DFT results

crystal, space group, theory, result
Ti6Al2O (311) surface, Fm-3m, r2SCAN, work function φ 3.9 eV
ZrNi5, P6/mmm, r2SCAN, volume per atom 12 A^3/atom
AgCoSbTe3, P21, r2SCAN+rVV10, magnetic moment 0.0 μB per atom
Hg3ZnTe4, I-42m, r2SCAN+rVV10, theoretical density 7.41 g/cc; energy above the convex hull of competing phases 4 meV atom⁻¹; cohesive energy of the solid 1.97 eV per atom; D(EF) 0.00 per eV per atom